DFT results

Task: estimate the PET-MAD-S 1.6 (machine-learned potential) result for LaIrAs in No. 109 (+1% biaxial strain in the (100) plane).
Answer: strain energy 1.889 meV atom⁻¹ and average in-plane stress (tensile positive) 1.375 GPa

Task: estimate the PET-MAD-S 1.6 (machine-learned potential) result for ZnSiN2 in No. 122 (+3% biaxial strain in the (110) plane).
Answer: strain energy 24.24 meV atom⁻¹ and average in-plane stress (tensile positive) 12.11 GPa

Q: What does r2SCAN meta-GGA give for wurtzite CdS (+2% uniaxial strain along [11-20])?
A: The strain energy is 1.375 meV atom⁻¹ and the longitudinal stress in uniaxial tension (+) or compression (−) is 0.935 GPa.

Task: estimate the PET-MAD-S 1.6 (machine-learned potential) result for Sr2MgSb2 in No. 36 (-0.8% uniaxial strain along [001]).
Answer: strain energy 0.185 meV atom⁻¹ and longitudinal stress in uniaxial tension (+) or compression (−) -0.212 GPa